Simulation summary

With HSE06 (relaxed in HSE06) + transition-state theory with r²SCAN prefactors, we obtain for interstitial hydrogen in amorphous InGaZnO₄ (168-atom model no. 8) (remark: a learned potential made the glass; the activation energy is too high, to judge by measurements; corrected for the glass's own relaxation) an Ea of defect diffusion in charge state +1, 100–400 °C of 1.28 eV and a log10 D0 (cm²/s), q = +1, 100–400 °C of -2.0.